{"formula": "Pb4SnS4Se", "sg": "Imm2", "case": "(010) surface, 11.8 Å film", "xc": "PET-OMat-S (machine-learned potential)", "surface energy γ [J/m^2]": 0.09}
{"formula": "Hf6CN2", "sg": "P-31m, no. 162", "xc": "DFT-PBEsol", "lowest optical phonon frequency at Γ (imaginary shown as negative) [1/cm]": 110.5}